| Crystal | System | Method | Remark | Result |
|---|---|---|---|---|
| [HfF₃(OH)₂(H₂O)]⁻(aq) | octahedral, singlet | ωB97M-V/SMD//B3LYP-D4 with no outer waters | - | HOMO energy -10.520 eV; LUMO energy (may be a diffuse state) 0.767 eV; continuum solvation energy -321.0 kJ/mol; dipole moment (about the center of mass) 7.97 D |
| [MoCl(OH)₃(H₂O)₂] species in an aqueous medium | distorted octahedral, triplet | ωB97M-V/SMD//B3LYP-D4 with no outer waters | - | HOMO energy -8.620 eV; LUMO energy (may be a diffuse state) 0.373 eV; continuum solvation energy -138.4 kJ/mol; dipole moment 10.26 D |
| [WO(C₄H₄O₆)(OH)₂(H₂O)] species in an aqueous medium | distorted octahedral, singlet, ligand bound by 1 alcohol O and 1 carboxyl O, protonated at alcohol O and carboxyl O; ligand, in any protonation state: L-tartrate | ωB97M-V/SMD//B3LYP-D4 with no outer waters | - | HOMO energy -10.450 eV; LUMO energy (may be a diffuse state) -0.091 eV; continuum solvation energy -171.5 kJ/mol; dipole moment 14.78 D |
| [CdCl(OH)(H₂O)₃] species in an aqueous medium | distorted trigonal bipyramidal, singlet | ωB97M-V/SMD//B3LYP-D4 with no outer waters | - | HOMO energy -10.035 eV; LUMO energy (may be a diffuse state) 0.463 eV; continuum solvation energy -180.5 kJ/mol; dipole moment 11.88 D |
| [Si(C₂H₃O₂)₂(OH)₂] species in an aqueous medium | tetrahedral, singlet, ligand bound by 2 carboxyl O; ligand, in any protonation state: acetate | ωB97M-V/SMD//B3LYP-D4 with no outer waters | - | HOMO energy -10.902 eV; LUMO energy (may be a diffuse state) 0.703 eV; continuum solvation energy -49.2 kJ/mol; dipole moment 2.50 D |
| aqueous [Sb(OH)5(H2O)] | octahedral, singlet | ωB97M-V/SMD//B3LYP-D4 with no outer waters | - | HOMO energy -11.214 eV; LUMO energy (may be a diffuse state) 0.077 eV; continuum solvation energy -135.6 kJ/mol; dipole moment 5.34 D |
| aqueous [CoCl4]²⁻ | tetrahedral, quartet | ωB97M-V/SMD//B3LYP-D4 with no outer waters | - | HOMO energy -9.152 eV; LUMO energy (may be a diffuse state) 0.966 eV; continuum solvation energy -702.9 kJ/mol; dipole moment (about the center of mass) 0.01 D |
| [Ge(C₃H₄O₃)(OH)₂(H₂O)] species in an aqueous medium | trigonal bipyramidal, singlet, ligand bound by 1 alcohol O and 1 carboxyl O; ligand, in any protonation state: L-lactate | ωB97M-V/SMD//B3LYP-D4 with no outer waters | - | HOMO energy -10.281 eV; LUMO energy (may be a diffuse state) 0.553 eV; continuum solvation energy -130.6 kJ/mol; dipole moment 11.85 D |
| [Ga(NH₃)₃(OH)(H₂O)₂]²⁺(aq) | octahedral, singlet | ωB97M-V/SMD//B3LYP-D4 with no outer waters | - | HOMO energy -10.765 eV; LUMO energy (may be a diffuse state) 0.304 eV; continuum solvation energy -924.0 kJ/mol; dipole moment (about the center of mass) 7.93 D |
| [Cu(C₂H₇O₇P₂)(H₂O)₄]+ in aqueous media | octahedral, doublet, ligand bound by 1 alcohol OH and 1 phosphoryl O, protonated at coordinated alcohol O and phosphoryl O ×3; ligand, in any protonation state: 1-hydroxyethane-1,1-diphosphonate | ωB97M-V/SMD//B3LYP-D4 with no outer waters | - | HOMO energy -10.172 eV; LUMO energy (may be a diffuse state) -0.877 eV; continuum solvation energy -387.7 kJ/mol; dipole moment (about the center of mass) 20.01 D |
| [CuO(H₂O)₄]+ in aqueous media | square pyramidal, triplet | ωB97M-V/SMD//B3LYP-D4 with no outer waters | - | HOMO energy -10.120 eV; LUMO energy (may be a diffuse state) -0.915 eV; continuum solvation energy -357.7 kJ/mol; dipole moment (about the center of mass) 7.98 D |
| [Zn(C₂H₆O₂)(H₂O)₄]²⁺(aq) | octahedral, singlet, ligand bound by 2 alcohol OH, protonated at coordinated alcohol O ×2; ligand, in any protonation state: ethylene glycol | ωB97M-V/SMD//B3LYP-D4 with no outer waters | - | HOMO energy -11.343 eV; LUMO energy (may be a diffuse state) 0.324 eV; continuum solvation energy -865.2 kJ/mol; dipole moment (about the center of mass) 5.24 D |
| [In(C₃H₄N₂)₂(H₂O)₄]³⁺ in aqueous solution | octahedral, singlet, ligand bound by 2 ring N, protonated at ring N ×2; ligand, in any protonation state: imidazole | ωB97M-V/SMD//B3LYP-D4 with no outer waters | - | HOMO energy -9.671 eV; LUMO energy (may be a diffuse state) 0.139 eV; continuum solvation energy -1611.7 kJ/mol; dipole moment (about the center of mass) 3.18 D |
| aqueous C10H13N2O8³⁻ | singlet, protonated at amine N; ligand, in any protonation state: ethylenediaminetetraacetate | ωB97M-V/SMD//B3LYP-D4 with no outer waters | - | HOMO energy -8.115 eV; LUMO energy (may be a diffuse state) 1.036 eV; continuum solvation energy -1531.1 kJ/mol; dipole moment (about the center of mass) 15.37 D |
| aqueous [RuF4(OH)(H2O)]⁻ | octahedral, triplet | ωB97M-V/SMD//B3LYP-D4 with no outer waters | - | HOMO energy -9.517 eV; LUMO energy (may be a diffuse state) -0.932 eV; continuum solvation energy -312.2 kJ/mol; dipole moment (about the center of mass) 7.45 D |
| aqueous Br⁻ | singlet | ωB97M-V/SMD//B3LYP-D4 with no outer waters | - | HOMO energy -8.432 eV; LUMO energy (may be a diffuse state) 1.622 eV; continuum solvation energy -253.0 kJ/mol |
| [Ni(H₂NSO₃)(H₂O)₅]+ in aqueous media | octahedral, triplet, ligand bound by 1 amide N; ligand, in any protonation state: sulfamate | ωB97M-V/SMD//B3LYP-D4 with no outer waters | a structure keeps a stray imaginary mode | HOMO energy -10.586 eV; LUMO energy (may be a diffuse state) 0.442 eV; continuum solvation energy -467.0 kJ/mol; dipole moment (about the center of mass) 25.27 D |
| [Hf(C₃H₆NO₂)(OH)₃(H₂O)] species in an aqueous medium | distorted octahedral, singlet, ligand bound by 1 amine N and 1 carboxyl O; ligand, in any protonation state: β-alaninate | ωB97M-V/SMD//B3LYP-D4 with no outer waters | - | HOMO energy -10.107 eV; LUMO energy (may be a diffuse state) 0.675 eV; continuum solvation energy -192.8 kJ/mol; dipole moment 14.72 D |
| [ScCl(OH)(H₂O)₄]+ in aqueous media | octahedral, singlet | ωB97M-V/SMD//B3LYP-D4 with no outer waters | - | HOMO energy -10.415 eV; LUMO energy (may be a diffuse state) 0.378 eV; continuum solvation energy -430.5 kJ/mol; dipole moment (about the center of mass) 19.14 D |
| C₆H₁₈N₄ in water | singlet; ligand, in any protonation state: triethylenetetramine | ωB97M-V/SMD//B3LYP-D4 with no outer waters | - | HOMO energy -8.602 eV; LUMO energy (may be a diffuse state) 1.376 eV; continuum solvation energy -67.5 kJ/mol; dipole moment 4.63 D |
| [Zn(C₁₀H₁₂N₂O₈)]2- in aqueous media | distorted octahedral, singlet, ligand bound by 2 amine N and 4 carboxyl O; ligand, in any protonation state: ethylenediaminetetraacetate | ωB97M-V/SMD//B3LYP-D4 with no outer waters | - | HOMO energy -8.914 eV; LUMO energy (may be a diffuse state) 0.863 eV; continuum solvation energy -767.0 kJ/mol; dipole moment (about the center of mass) 18.84 D |
| aqueous [RuF4(OH)2]²⁻ | octahedral, triplet | ωB97M-V/SMD//B3LYP-D4 with no outer waters | - | HOMO energy -8.823 eV; LUMO energy (may be a diffuse state) -0.288 eV; continuum solvation energy -882.6 kJ/mol; dipole moment (about the center of mass) 4.23 D |
| aqueous C2H4O7P2⁴⁻ | singlet, protonated at alcohol O; ligand, in any protonation state: 1-hydroxyethane-1,1-diphosphonate | ωB97M-V/SMD//B3LYP-D4 with no outer waters | - | HOMO energy -8.536 eV; LUMO energy (may be a diffuse state) 1.240 eV; continuum solvation energy -3119.6 kJ/mol; dipole moment (about the center of mass) 9.44 D |
| aqueous [FeF(H2O)5]²⁺ | octahedral, sextet | ωB97M-V/SMD//B3LYP-D4 with no outer waters | - | HOMO energy -12.325 eV; LUMO energy (may be a diffuse state) -2.041 eV; continuum solvation energy -994.3 kJ/mol; dipole moment (about the center of mass) 11.41 D |